Simulation summary

[PBEsol] ordered Al₀.₇₅In₀.₂₅N [No. 221]: ΔE_mix vs. Fm3̄m AlN and Fm3̄m InN = 240.8 meV atom⁻¹